Calculated properties

r²SCAN predicts that AcN (Fm-3m) has a V/N of 21.2 Å3/atom.
BEEF-vdW gives O at an interstitial site in Hf5Ge3Si (P6_3/mcm) a binding energy (BE) of one additional O atom of 1.89 eV, a relaxation volume of one O interstitial of 12.9 Å^3 and a M_tot(host cell + one O atom) − M_tot(host cell) of 0.00 Bohr magnetons.
r2SCAN+rVV10 predicts that YCoSi (Pnma) has a formation enthalpy of -0.68 eV atom⁻¹.
r²SCAN predicts that Si: silicon with 1 B, 1 N and 2 H added, and 1 Si removed, structure 35b7e8 has an energy change from the start of -0.56 eV.